Computed values

When the Ti-V-Cr compound TiVCr4 in #216 (on the lattice of TiTaCr4) is calculated with MACE-MPA-0 (machine-learned potential), the lowest optical phonon at the zone centre (negative if imaginary) is 146.1 cm⁻¹. We ran PET-OMat-S (machine-learned potential) on the Cu-Pd-Sn compound CuPd2Sn in #225 and found that its lowest optical phonon at the zone centre (negative if imaginary) is 115.0 cm⁻¹.